First-principles data

According to r²SCAN, a Zn atom (bonded to 4 O; 2.58 Å from the defect) at an O vacancy with one H 2.3 Å away (charge -1; as H on metal; the missing O was bonded to 3 In and 1 Ga; the metals nearest to the vacant site are In at 1.9 Å, In at 1.9 Å, Ga at 2.1 Å, In at 2.6 Å and Ga at 3.6 Å) in amorphous InGaZnO4 (remark: such values missed their lab check; a learned potential made the glass; it may ionize in a larger cell; metals trap two of the electrons, and in HSE06 such forms are almost never as stable as charge +1) has a C_Q(⁶⁷Zn) of 30.7 MHz and an electric field gradient asymmetry parameter of 0.30.
At the r²SCAN level, a Zn atom (bonded to 5 O at 1.97 to 2.24 Å) in amorphous In-Zn-O with In:Zn = 2:1 (non-defective cell, melt-quench realization 7) (remark: such values missed their lab check; a learned potential made the glass) shows a C_Q(⁶⁷Zn) of -8.7 MHz and an electric field gradient asymmetry parameter of 0.14.
At the r²SCAN level, a Zn atom (bonded to 4 O at 1.95 to 2.03 Å) in amorphous In-Zn oxide (In:Zn = 1:3) (defect-free, quenched sample 6) (remark: such values missed their lab check; a learned potential made the glass) shows a C_Q(⁶⁷Zn) of -20.5 MHz and an electric field gradient asymmetry parameter of 0.82.
According to HSE06 on r²SCAN geometries, a Zn atom (bonded to 4 O at 1.94 to 2.13 Å) in amorphous In-Zn-O with In:Zn = 1:5 (non-defective cell, melt-quench realization 5) (remark: such values missed their lab check; a learned potential made the glass) has a C_Q(⁶⁷Zn) of 26.8 MHz.
According to LAK on r²SCAN geometries, a Zn atom (bonded to 4 O; 3.34 Å from the defect) at an O vacancy (charge 0; the missing O was bonded to 2 Ga and 1 Zn; nearest metals Ga at 1.4 Å, Zn at 1.7 Å, Ga at 1.8 Å, Zn at 3.3 Å and Ga at 3.5 Å) in amorphous Ga-Zn-O with Ga:Zn = 2:1 (remark: such values missed their lab check; a learned potential made the glass) has a C_Q(⁶⁷Zn) of 24.6 MHz.
According to HSE06 on r²SCAN geometries, a Zn atom (bonded to 4 O; 3.60 Å from the defect) at an O vacancy (charge 0; the missing O was bonded to 1 Ga and 3 Zn; nearest metals Zn at 1.5 Å, Zn at 1.6 Å, Zn at 1.6 Å, Ga at 2.6 Å and Zn at 3.2 Å) in amorphous Ga-Zn oxide (Ga:Zn = 1:5) (remark: such values missed their lab check; a learned potential made the glass) has a C_Q(⁶⁷Zn) of -16.1 MHz.
At the LAK on r²SCAN geometries level, a Zn atom (bonded to 4 O; to 5 O without the defect; 2.04 Å from the defect) at an O vacancy with one H 3.9 Å away (charge -1; as H on metal; the missing O was bonded to 1 Ga and 3 Zn; the metals nearest to the vacant site are Zn at 1.5 Å, Zn at 1.6 Å, Zn at 1.8 Å, Zn at 2.0 Å and Zn at 3.3 Å) in amorphous Ga-Zn-O with Ga:Zn = 1:2 (remark: such values missed their lab check; a learned potential made the glass; metals trap two of the electrons, and in HSE06 such forms are almost never as stable as charge +1) shows a C_Q(⁶⁷Zn) of 16.3 MHz.
According to r²SCAN, a Zn atom (bonded to 4 O at 1.92 to 2.10 Å) in amorphous In-Zn-O with In:Zn = 1:2 (non-defective cell, melt-quench realization 5) (remark: such values missed their lab check; a learned potential made the glass) has a C_Q(⁶⁷Zn) of 15.4 MHz and an electric field gradient asymmetry parameter of 0.63.
According to LAK on r²SCAN geometries, a Zn atom (bonded to 4 O; 3.75 Å from the defect) at an O vacancy holding one H (charge -1; as H on metal; the missing O was bonded to 1 In and 2 Zn; nearest metals Zn at 1.8 Å, In at 2.4 Å, Zn at 2.4 Å, In at 3.4 Å and Zn at 3.7 Å) in amorphous In-Zn-O with In:Zn = 1:1 (remark: such values missed their lab check; a learned potential made the glass; it may ionize in a larger cell; metals trap two of the electrons, and in HSE06 such forms are almost never as stable as charge +1) has a C_Q(⁶⁷Zn) of 16.3 MHz.
According to r²SCAN, a Zn atom (neighbours O at 1.91, 1.98 and 2.00 Å; H at 1.67 Å; nearest metal Zn at 2.86 Å; 1.67 Å from the defect) at an O vacancy holding one H (charge -1; as H on metal; the missing O was bonded to 1 In and 2 Zn; nearest metals Zn at 1.8 Å, In at 1.9 Å, Zn at 1.9 Å, In at 3.1 Å and Ga at 3.5 Å) in amorphous In-Ga-Zn oxide (In:Ga:Zn = 3:1:2) (remark: such values missed their lab check; a learned potential made the glass; it may ionize in a larger cell; metals trap two of the electrons, and in HSE06 such forms are almost never as stable as charge +1) has a C_Q(⁶⁷Zn) of 26.1 MHz and an electric field gradient asymmetry parameter of 0.58.
At the r²SCAN level, a Zn atom (bonded to 4 O; 3.68 Å from the defect) at an O vacancy (charge +2; the missing O was bonded to 1 In, 1 Ga and 2 Zn; nearest metals Zn at 1.9 Å, Zn at 2.2 Å, Ga at 2.4 Å, In at 2.6 Å and Zn at 3.1 Å) in amorphous InGaZnO_x (In/Ga/Zn molar ratio 5/1/6) (remark: such values missed their lab check; a learned potential made the glass) shows a C_Q(⁶⁷Zn) of 28.8 MHz and an electric field gradient asymmetry parameter of 0.45.
According to HSE06 on r²SCAN geometries, a Zn atom (bonded to 4 O at 1.91 to 1.98 Å) in amorphous InGaZnO_x (In/Ga/Zn molar ratio 1/4/1) (non-defective cell, melt-quench realization 7) (remark: such values missed their lab check; a learned potential made the glass) has a C_Q(⁶⁷Zn) of 17.3 MHz.